{"formula": "crystalline BP (F-43m) containing 6.25 O_P impurities per hundred P sites (2.7×10²¹ cm⁻³)", "case": "periodic doping, neutral charge state, lattice vectors held at pristine r2SCAN values, 3m symmetry at the dopant", "xc": "DFT-r2SCAN", "remark": "not checked against measurements", "mean O nearest-neighbour bond length [Å]": 1.911, "minimum nearest-neighbor bond length d_min of O [Å]": 1.659, "longest first-neighbour distance around the oxygen atom [Å]": 2.666, "displacement of the O atom from its ideal lattice site [Å]": 0.44, "supercell magnetic moment per dopant atom [μ_B]": 1, "⟨dNN⟩ of the replaced atom in the pure host [Å]": 1.964}